First-principles data

With HSE06 on r2SCAN geometries, we obtain for SnO2 (P42/mnm) with F on 3.12% of the O sites (1.7×10²¹ cm⁻³) (periodic array of neutral dopants, at the undoped r2SCAN lattice, no spin-orbit coupling) (remark: not checked against measurements) a Fermi level relative to the conduction band minimum of 1.643 eV.